Simulation summary

PBEsol run on TiIrO4 [I41md], (110) surface, 6.9 Å film finished: γ_surf = 1.55 J/m^2
SevenNet-l3i5 (machine-learned potential) run on ordered HfTa₀.₅Nb₀.₅O₄ (010) surface [Cmm2, no. 35], 10.2 Å film (remark: doubtful: a label or description may not fit the structure that was computed) finished: γ_surf = 0.88 J/m^2
PET-OMAD-S (machine-learned potential) run on GeS₂ (germanium disulfide) [Fdd2, no. 43], (010) facet, 20.7 Å film finished: γ_surf = 0.26 J/m^2
PBEsol run on Cu₂CaSi (101̄0) surface [R3̄m, no. 166], 4.7 Å film finished: γ_surf = 1.21 J/m^2
SCAN+rVV10 run on RhCs₄O₄ (100) surface [I4/m, no. 87], 17.2 Å film (remark: not the ground state; doubtful: it includes the strain energy of another functional's geometry) finished: γ_surf = 0.48 J/m^2
MS-PBEl run on GaIn₂Te₂Se (100) surface [Imm2, no. 44], 8.4 Å film (remark: doubtful: it includes the strain energy of another functional's geometry) finished: γ_surf = 0.23 J/m^2
HSE06 run on AgMgSr₆ (100) surface [I4/mmm, no. 139], 8.6 Å film (remark: doubtful: it includes the strain energy of another functional's geometry) finished: γ_surf = 0.37 J/m^2
r2SCAN run on IrTi₄Zr (100) surface [C2/m, no. 12], 4.0 Å film finished: γ_surf = 2.36 J/m^2
HSE06 run on Sr3Zn3Ga [P-1], (010) surface, 11.1 Å film (remark: doubtful: it includes the strain energy of another functional's geometry) finished: γ_surf = 0.37 J/m^2
HSE06 run on BaWN3 [C2/m], (010) surface, 3.9 Å film finished: γ_surf = 0.68 J/m^2
HSE06 run on Cd2SnGeAs4 [I-42m], (100) surface, 14.7 Å film (remark: doubtful: it includes the strain energy of another functional's geometry) finished: γ_surf = 0.63 J/m^2
HSE12s+SOC run on HgRb₂O₂ (110) surface [I4/mmm, no. 139], 8.7 Å film (remark: doubtful: it includes the strain energy of another functional's geometry) finished: γ_surf = 0.16 J/m^2
PBEsol run on Y₃MgN (101̄0) surface [R3̄c, no. 167], 7.9 Å film finished: γ_surf = 1.29 J/m^2
BEEF-vdW run on Ti2Sn [I4/mmm], (001) surface, 13.5 Å film finished: γ_surf = 2.66 J/m^2
vdW-DF3-opt1 run on Cu₂GeSTe₂ (100) surface [Imm2, no. 44], 8.3 Å film (remark: doubtful: it includes the strain energy of another functional's geometry) finished: γ_surf = 0.47 J/m^2
r2SCAN run on TaRuAu [I4mm], (110) surface, 9.3 Å film finished: γ_surf = 2.07 J/m^2